Calculated properties

Calculations on orthorhombic Ba2MgIr2Ga in Ibam with DFT-r2SCAN yield a rigidity modulus of 17.9 GPa, a Young's modulus of 46.2 GPa, a transverse contraction ratio of 0.29, a crystallographic density Dx of 8.25 g/cm^3, a modulus of hydrostatic compression of 34.5 GPa and an AU of 2.5.

Calculations on tetragonal TiWRh6 in P4/mmm with DFT-r2SCAN yield a rigidity modulus of 169 GPa, a Young's modulus of 423 GPa, a transverse contraction ratio of 0.25, a crystallographic density Dx of 12.6 g/cm^3, a modulus of hydrostatic compression of 283 GPa and an AU of 0.34.

With DFT-r2SCAN, we obtain for tetragonal Ti2Fe2Ir2GaAl in P-4m2 a rigidity modulus of 136 GPa, a Young's modulus of 342 GPa, a transverse contraction ratio of 0.25, a crystallographic density Dx of 10.9 g/cm^3, a modulus of hydrostatic compression of 232 GPa and an AU of 0.03.

Calculations on Sr6IrAu in C2/m with r²SCAN+rVV10 yield a rigidity modulus of 10.2 GPa, a Young's modulus of 25.6 GPa, a transverse contraction ratio of 0.26, a crystallographic density Dx of 4.42 g/cm^3, a modulus of hydrostatic compression of 17.1 GPa and an AU of 0.71.

Calculations on ScRu2Al in P4/mmm with DFT-r2SCAN yield a rigidity modulus of 79.1 GPa, a Young's modulus of 207 GPa, a transverse contraction ratio of 0.31, a crystallographic density Dx of 7.72 g/cm^3, a modulus of hydrostatic compression of 182 GPa and an AU of 0.04.

With DFT-r2SCAN, we obtain for orthorhombic Zr2Zn3Al in Pmm2 a rigidity modulus of 83.9 GPa, a Young's modulus of 203 GPa, a transverse contraction ratio of 0.21, a crystallographic density Dx of 6.52 g/cm^3, a modulus of hydrostatic compression of 116 GPa and an AU of 0.21.

Calculations on kieserite-type MnSeO4·H2O with r²SCAN+U yield a rigidity modulus of 18.6 GPa, a Young's modulus of 48.6 GPa, a transverse contraction ratio of 0.31, a crystallographic density Dx of 3.45 g/cm^3, a modulus of hydrostatic compression of 37.7 GPa and an AU of 1.4. Experimentally, it has a density of 3.48 g/cm³ (kieserite type, X-ray density).

With DFT-r2SCAN, we obtain for YPdPt2Ga2 in P-3m1 a rigidity modulus of 49.6 GPa, a Young's modulus of 133 GPa, a transverse contraction ratio of 0.34, a crystallographic density Dx of 11.5 g/cm^3, a modulus of hydrostatic compression of 127 GPa and an AU of 0.87.